Mg2AgAuAs2 (No. 6) by r2SCAN -> ρλ along the worst axis 230 ×10⁻¹⁶ Ω m²